With DD-RSH-CAM, we obtain for CsPb2F5 in I4/mmm, #139 a theoretical largest Eg near the Fermi energy of 6.428 eV and a theoretical HOMO-LUMO gap of 6.428 eV.
Calculations on a (010) slab of Y2SSe2 in Immm, #71 (8.4 Å thick film) with DFT (r2SCAN) yield a theoretical band gap of 1.8 eV.